compound & symmetry & functional & result \\
\hline
Ga₄InMg₃ & Pmma, no. 51 & r²SCAN & colour CIELAB (L*) 94; colour CIELAB (a*) 0.00; colour CIELAB (b*) 0.00; colour CIELAB (C*) 0.00 \\
Cu₅Mg₇Y & Imm2, no. 44 & r²SCAN & interband ε2 (0.5 eV) 167; interband ε2 (0.75 eV) 80; interband ε2 (1 eV) 41; interband ε2 (1.25 eV) 22; interband ε2 (1.5 eV) 15; interband ε2 (2 eV) 9.2 \\
RhAg₂KCl₆ & R3̄, no. 148 & r²SCAN+rVV10 & distance to the next valence band 0.00 eV \\
Al₄ZnSr₃ & Pmmn, no. 59 & r²SCAN & elastic constant (C44) 10.3 GPa; elastic constant (C55) 33.3 GPa; elastic constant (C66) 21.0 GPa \\